Computed values

B3LYP-D4/C-PCM gives the H3PO4-assisted Si(NH2)3-NHSiF3 + H2O reaction (aqueous Si–N cleavage, silicon nitride cluster model) (3 extra explicit H2O, [etchant] = 1 M, associative pathway) (remark: this method missed its lab check; probably overstates the barrier, as another protonated group would leave first; ωB97M-V's Si-N barriers are far below those from measured etch rates) a Gibbs energy rise at 25 °C (between the two points that set ωB97M-V's barrier) of 106.8 kJ/mol.
B3LYP-D4/C-PCM gives the breaking of the silicon–hydrogen bond of Si(OSiH3)2(SiH3)-H, a cluster mimicking the native oxide of silicon, by HF in water (3 extra explicit H2O, [etchant] = 1 M, associative pathway) (remark: this method missed its lab check) a Gibbs energy rise at 25 °C (between the two points that set ωB97M-V's barrier) of 90.3 kJ/mol.
B3LYP-D4/C-PCM predicts that Ge–H bond cleavage in the germanium cluster model GeH(GeH3)2-H by H2F3⁻ in aqueous solution (1 M etchant, +3 explicit H2O, direct reaction, no adduct formed) (remark: this method missed its lab check; ωB97M-V's barriers for Ge and SiGe are far above those from measured etch rates) has a Gibbs energy rise at 25 °C (between the two points that set ωB97M-V's barrier) of 138.4 kJ/mol.
B3LYP-D4/C-PCM gives aqueous silicon–hydrogen bond oxidation in the Si(GeH3)F2–H cluster model of SiGe with HO2⁻ as the oxidizing agent (with 3 extra water molecules treated explicitly, 1 mol L⁻¹ etchant, oxidation via a multistep mechanism) (remark: this method missed its lab check) a Gibbs energy rise at 25 °C (between the two points that set ωB97M-V's barrier) of 52.7 kJ/mol.